Crystal	System	Method	Remark	(+2/+1) charge transition level above the a-InGaZnO4 VBM [eV]
O_i point defect near the interface of a-SiO2 on a-InGaZnO4	1.8 Å inside a-SiO2 from interface 1, Si coordination number 2 (q = +2) and 2 (q = -2)	r²SCAN	one site in one model; a metastable level in HSE06; includes a wider rearrangement of the stack; the defect moves or rebonds away from this site; not converged with the cell's size; an unsure charge correction; its depth differs with its charge; the same calculation in HSE06 missed its lab check	0.51